DFT results

Compound	Symmetry	Case	Method	Result
In0.5625Al0.125Ga0.3125As0.75Sb0.25/InAs heterojunction, strained to InAs (110)	-	-	HSE06 + SOC	E_c(second layer) - E_c(first layer) -0.239 eV; calculated band gap of the first layer 0.335 eV
Nb2O2(SO4)3	Pna21	substitutional Ta on the Nb site (Ta_{Nb}), site 4a at 0.06 0.12 0, in the growth that favours it most	r2SCAN with HSE06 band edges	defect formation energy E^f for a mid-gap Fermi level -0.04 eV